With GGA-PBE, we obtain for Li2CuTeS3I (space group Cm) (-1% biaxial strain in the (010) plane) a lattice constant a of 8.698 Å, a lattice constant b of 7.659 Å, a density of 3.724 g/cm³, a mean distance to the nearest neighbour of 2.412 Å, a shortest distance from Li to its first shell of neighbours of 2.477 Å and a longest distance from Li to its first shell of neighbours of 2.662 Å. Calculations on La2YLuO6 (space group P3m1) (-2% biaxial strain in the (0001) plane) with GGA-PBEsol yield a lattice constant a of 3.686 Å, a lattice constant c of 11.98 Å, a density of 7.513 g/cm³, a mean distance to the nearest neighbour of 2.294 Å, a shortest distance from Lu to its first shell of neighbours of 2.186 Å and a longest distance from Lu to its first shell of neighbours of 2.193 Å. Calculations on Ga₃In₂ScN₆ (space group P31m) with GGA-PBEsol yield a density of 5.959 g/cm³, a mean distance to the nearest neighbour of 1.989 Å, a lattice constant a of 5.772 Å, a lattice constant c of 5.485 Å and a mean distance from the Ga site to its 4 nearest neighbours of 1.993 Å. With GGA-PBEsol, we obtain for Ti₂SrBaO₆ (space group Cm) a formation energy of -3.2 eV per atom.